DFT results

zinc-blende AlSb(111)B on a cubic InAs(111)A substrate, lattice match 4 by r2SCAN+rVV10 with dielectric-dependent hybrid r2SCAN band edges (remark: not checked against measurements) -> Ev(AlSb) - Ev(InAs) 0.16 eV, Ec(AlSb) - Ec(InAs) 1.55 eV; vs experiment: the interface of AlSb with InAs: valence band offset 0.13 eV (AlSb's edge is the higher, (001) face), conduction band offset 1.35 eV (AlSb's edge is the higher, 300 K)
trigonal SnS2(0001) on a cubic SrO(100) substrate by r2SCAN+rVV10 with HSE06 band edges -> Ev(SnS2) - Ev(SrO) -1.25 eV, Ec(SnS2) - Ec(SrO) -3.75 eV
R-3m Sr3P2O8(0001) on P-3m1 La2O3(0001) by r2SCAN+rVV10 with HSE06 band edges -> Ev(Sr3P2O8) - Ev(La2O3) -0.86 eV, Ec(Sr3P2O8) - Ec(La2O3) 1.40 eV
Pnma GeSe(100) on P63/mmc BN(0001) by r2SCAN+rVV10 with HSE06 band edges -> Ev(GeSe) - Ev(BN) 1.89 eV, Ec(GeSe) - Ec(BN) -2.30 eV